Task: estimate the rVV10 result for ferric oxychloride (FeOCl) (space group P2/c, #13) (under uniaxial strain of -1.5% in the [100] direction, other dimensions fixed).
Answer: highest spin magnetic moment among all atomic sites 3.317 μB, elastic strain energy 1.429 meV atom⁻¹ and longitudinal stress in uniaxial tension (+) or compression (−) -1.912 GPa

Q: What does LDA+U give for a sheet of VOBr?
A: The highest spin magnetic moment among all atomic sites is 1.848 μB.